With perturbation theory (r2SCAN), we obtain for BiRhO3 in Pnma a high-frequency dielectric constant used as input to AMSET of 12.0. In the lab, Fe3B (I-4) shows a density of 7.3 g/cm³ (tetragonal, theoretical density). With r²SCAN, we obtain for tetragonal Fe3B in I-4 a D_calc of 7.53 g/cm^3, a decomposition energy ΔEd (compound minus competing phases) of 37 meV per atom and an E_coh of 5.19 eV/atom. With r2SCAN0, we obtain for Mg7Al22O40 in Cm a calculated electronic band gap of 7.05 eV. Calculations on a (10-10)-oriented surface of NaLi3Sr2Cd12 in P-6m2 with r²SCAN yield a surface energy γ of 0.58 J/m2. With Boltzmann equation in PET-OMat, on a structure that the potential relaxed and DFT didn't, we obtain for FeVO4 in C2/m (temperature: 300) a MLIP-BTE ⟨κ_lat⟩ at 300 K of 4.40 W/m·K, a BTE-calculated κ_latt in the direction of easiest heat flow at 300 K (ML interatomic potential) of 4.95 W/m·K, a MLIP-BTE phonon thermal conductivity at 300 K, minimised over all directions of 3.93 W/m·K, a lattice thermal conductivity anisotropy ratio κ_max/κ_min at 300 K (BTE, machine-learned potential) of 1.26, a mean phonon thermal conductivity κph at 300 K for isotopically pure material (Boltzmann transport, machine-learned force field) of 4.41 W/m·K and an average phonon linewidth as a percentage of frequency at 300 K from a BTE calculation with a machine learning potential (MLP) of 2.48 %. Calculations on Y6As5 in C2/m with r²SCAN yield a heat of formation of -1.63 eV/atom. Calculations on the (310) surface of spinel Sn3N4 in Fd-3m with r²SCAN (remark: may be polar) yield a surface energy γ of 1.98 J/m2. With the Boltzmann equation for a metal (r2SCAN, scaled by Ziman's formula, with PBEsol's spin-orbit correction), we obtain for Hf2TiC3 in P-3m1 a r2SCAN Ziman electron-phonon resistivity at 77 K, SOC-corrected where applicable of 0.94 μΩ cm. With HSE, we obtain for MgB2O4 in C2/c an a-axis lattice thermal conductivity at 300 K (BTE, HSE06) of 14.19 W/m·K, a lattice thermal conductivity κb at 300 K from HSE06 BTE calculations of 17.47 W/m·K, a c-axis lattice thermal conductivity at 300 K from the Boltzmann transport equation with HSE06 of 28.09 W/m·K, a phonon mean free path at 50% cumulative lattice thermal conductivity at 300 K (BTE, HSE06) of 28.6 nm, a directionally averaged lattice thermal conductivity κL of the isotopically pure crystal at 300 K from the HSE06 phonon BTE of 19.53 W/m·K and a Γ_4ph/Γ_total of heat-carrying modes (300 K, BTE, HSE06) of 8.5 %. Calculations on the (11-23) surface of CdGa4As4S in R3m with r²SCAN (remark: may be polar) yield a surface energy γ of 0.81 J/m2. With Boltzmann equation in r2SCAN, we obtain for Cu2MgSiS4 in Pmn21 a wave-like tunneling fraction of the lattice thermal conductivity at 300 K from the Boltzmann transport equation with r2SCAN of 4.00 %, a κL anisotropy (max/min) at 300 K from the r²SCAN phonon BTE of 1.28, a r2SCAN BTE phonon thermal conductivity κph in the direction of poorest heat conduction at 300 K of 4.15 W/m·K, an average relative linewidth ⟨Γ/ω⟩ at 300 K from the r2SCAN phonon Boltzmann equation of 2.70 % and a r²SCAN-calculated mean κph at 300 K of 4.8 W/m·K. With r²SCAN, we obtain for AlB2-type ZrB2 a total magnetic moment per atom of 0.00 μ_B/atom. Calculations on CaCdZn2O4 in I-42m with HSE yield a calculated smallest direct gap of 2.69 eV. With r²SCAN, we obtain for the (21-31) surface of Ho6BiO12 in R-3 a surface energy γ of 0.98 J/m2. With r2SCAN+rVV10, we obtain for CaAs2O6 in P-31m a heat of formation of -2.00 eV/atom. Calculations on antiperovskite La3AlN with r²SCAN yield a mean imaginary relative permittivity ε″ due to interband transitions in the 800–2500 nm range of 22.3, a mean absorption cross section per unit volume of a small sphere in water at wavelengths from 700 to 1350 nm of 3.8 μm² per μm³ and a mean absorption cross section per unit volume of a small sphere in water at wavelengths from 400 to 700 nm of 24.0 μm² per μm³. Measurements on IrSbS (P213) find a density of 10.5 g/cm³ (tolovkite, calculated from X-ray cell). With r²SCAN, we obtain for tolovkite (IrSbS) a D_calc of 10.25 g/cm^3, a decomposition energy ΔEd (compound minus competing phases) of -109 meV per atom and an E_coh of 4.77 eV/atom. With r2SCAN+U, we obtain for zircon-type CaCrO4 a total magnetic moment per atom of 0.00 μ_B/atom. With r²SCAN, we obtain for Heusler Au2ZrIn in Fm-3m a B0 of 138 GPa. Calculations on BiMnVO5 in P-1 with r2SCAN+U yield a MFP above which phonons contribute half of κL at 300 K from the Boltzmann transport equation with r²SCAN+U of 38.8 nm and a four-phonon scattering fraction for heat-carrying modes at 300 K from the Boltzmann transport equation with r2SCAN+U of 7.4 %. Calculations on cubic perovskite SrNiO3 with r2SCAN+DMFT at 600 K yield a relative resistivity variation (assumed scattering rate 1/τ → 0.1/τ) of 87 %. Calculations on AgGaTeSe in I212121 with strained cells' levels (r2SCAN, without spin-orbit coupling) yield a deformation potential Ξ of the conduction band of 5.5 eV. Calculations on HfV2O6 in P42/mnm with r2SCAN+U yield a B0 of 243 GPa. Calculations on Tl12As in Im-3 with r²SCAN yield a total magnetic moment per atom of 0.00 μ_B/atom.